DFT results

r2SCAN run on PtPd2Ni6 (C2/m, No. 12) finished: electronic density of states near the Fermi level (within about 0.2 eV) = 1.170 states/eV per atom, spin polarization near the Fermi level = -77.21 %, maximum spin magnetic moment on a single atom = 0.840 Bohr magnetons
BEEF-vdW run on CaLiGe (P63/mmc, No. 194), constrained to the CaZnGe lattice finished: electronic density of states near the Fermi level (within about 0.2 eV) = 0.944 states/eV per atom